First-principles data

At the LAK on r2SCAN geometries level, a Zn atom (bonded to 4 O; 2.12 Å from the defect) at an O vacancy holding two H (charge +2; as one H on metal and a hydroxyl; the missing O was bonded to 2 In and 1 Zn; nearest metals In at 2.1 Å, Zn at 2.1 Å, In at 2.2 Å, Ga at 2.9 Å and Zn at 3.4 Å) in amorphous InGaZnO4 (cooled at 3 K/ps) (remark: such values missed their lab check; a learned potential made the glass) shows a ⁶⁷Zn quadrupole coupling C_Q (eQV_zz/h) of 29.1 MHz.
At the LAK on r2SCAN geometries level, a Zn atom (bonded to 5 O at 2.07 to 2.39 Å) in a-GaZnO (Ga:Zn = 1:2) (undefected host, quenched structure no. 1) (remark: such values missed their lab check; a learned potential made the glass) shows a ⁶⁷Zn quadrupole coupling C_Q (eQV_zz/h) of 20.5 MHz.
At the HSE06 on r2SCAN geometries level, a Zn atom (bonded to 4 O at 1.96 to 2.04 Å) in a-InZnO (In:Zn = 1:3) (undefected host, quenched structure no. 3) (remark: such values missed their lab check; a learned potential made the glass) shows a ⁶⁷Zn quadrupole coupling C_Q (eQV_zz/h) of 16.9 MHz.
According to HSE06 on r2SCAN geometries, a Zn atom (with a share of the trapped electrons; neighbours O at 2.04, 2.11, 2.29 and 2.44 Å; nearest metal Ga at 2.44 Å; 5.19 Å from the defect) at an O vacancy holding one H (charge -1; as H on metal; the missing O was bonded to 2 Ga and 1 Zn; nearest metals Ga at 1.8 Å, Zn at 1.9 Å, Ga at 2.7 Å, Ga at 3.1 Å and Ga at 3.4 Å) in amorphous InGaZnO_x (In/Ga/Zn molar ratio 1/1/4) (remark: such values missed their lab check; a learned potential made the glass; it may ionize in a larger cell; metals trap two of the electrons, and in HSE06 such forms are almost never as stable as charge +1; the sign means little, as η is near 1) has a ⁶⁷Zn quadrupole coupling C_Q (eQV_zz/h) of -18.0 MHz and an electric field gradient asymmetry parameter of 0.79.
At the HSE06 on r2SCAN geometries level, a Zn atom (bonded to 4 O at 1.85 to 2.38 Å) in amorphous InGaZnO_x (In/Ga/Zn molar ratio 1/1/2) (undefected host, quenched structure no. 5) (remark: such values missed their lab check; a learned potential made the glass) shows a ⁶⁷Zn quadrupole coupling C_Q (eQV_zz/h) of -42.4 MHz.
According to r2SCAN, a Zn atom (bonded to 4 O; 2.23 Å from the defect) at an O vacancy (charge +2; the missing O was bonded to 2 In, 1 Ga and 1 Zn; nearest metals In at 2.0 Å, Zn at 2.2 Å, Ga at 2.3 Å, In at 2.7 Å and Zn at 3.3 Å) in amorphous InGaZnO_x (In/Ga/Zn molar ratio 1/3/6) (remark: such values missed their lab check; a learned potential made the glass; includes a lasting rearrangement of the glass) has a ⁶⁷Zn quadrupole coupling C_Q (eQV_zz/h) of 23.6 MHz and an electric field gradient asymmetry parameter of 0.55.